DFT results

When ordered AgIn0.5Ga0.5O2 (space group P-3m1) is calculated with PBEsol (remark: without LO-TO splitting), the ω_max(Γ) is 657 cm⁻¹.